Calculated properties

## SrZrO₃(110) (Pm3̄m)/TiNiSn(110) (F4̄3m) stack
r2SCAN+rVV10 results
ideal work of separation (W_sep): 2.45 J m⁻²
shortest distance across the interface: 1.83 angstrom
interfacial dipole energy: -1.26 eV

## CdZnTe₂(112) (P4̄m2) [zincblende (110)] on top of SrBi₂O₄(100) (C2/m)
r2SCAN+rVV10 with HSE06 band edges results
barrier height for holes going from CdZnTe₂ to SrBi₂O₄: 1.37 eV
barrier height for electrons going from SrBi₂O₄ to CdZnTe₂: -0.638 eV

## P63/mmc CrSb(10-10) on P63/mmc AuSn(10-10)
r2SCAN+rVV10 results
ideal work of separation (W_sep): 1.78 J m⁻²
shortest distance across the interface: 2.82 angstrom
work function difference (CrSb minus AuSn): 0.537 eV

## NaMgAs(001) (P4/nmm)/MoSe₂(0001) (P6₃/mmc) stack
r2SCAN+rVV10 results
ideal work of separation (W_sep): 0.347 J m⁻²
shortest distance across the interface: 2.94 angstrom
interfacial dipole energy: -1.28 eV